DFT results

At the HSE06 on r2SCAN geometries level, an H atom (neighbours In at 1.92 Å (which has 5 O), In at 1.95 Å (5 O); nearest O at 2.85 and 2.86 Å) at an O vacancy holding two H (charge +2; as one H on metal and a hydroxyl; the missing O was bonded to 2 In and 1 Zn; nearest metals In at 2.1 Å, In at 2.1 Å, Zn at 2.6 Å, Zn at 3.6 Å and Zn at 3.6 Å) in amorphous InGaZnO4 of low density (5.53 g/cm³) (remark: such values missed their lab check, which had only other elements; a learned potential made the glass) shows a ²H quadrupole coupling constant C_Q of 0.060 MHz and an EFG tensor asymmetry of 0.15.